Calculated properties

* HfTe in P-6m2: DFT-r2SCAN calculated band gap 0.0 eV